Simulation summary

| formula | case | method | remark | O 1s XPS chemical shift vs. the equivalent site in the defect-free crystal [eV] | O 1s BE shift referenced to the mean over O sites in the pristine host [eV] | initial-state contribution to the O 1s core-level shift relative to the same site in the perfect crystal [eV] | final-state term of the O 1s CLS (referenced to the equivalent site in the defect-free bulk) [eV] |
|---|---|---|---|---|---|---|---|
| monoclinic hafnium oxide | Mg atom occupying a Hf lattice site neighboring a W atom occupying a Hf lattice site, charge 0, atom: O with 1 W at 1.82 Å, 1 Hf at 2.16 Å and 1 Mg at 2.38 Å, 1.8 Å from the defect | r2SCAN ΔSCF | such values missed their lab check | 0.65 | 0.41 | 1.09 | -0.44 |